1. (HfO2)0.627(Nb2O5)0.12(La2O3)0.084(TiO2)0.169 glass: r2SCAN (remark: a learned potential made the glass) ε(0) 20.859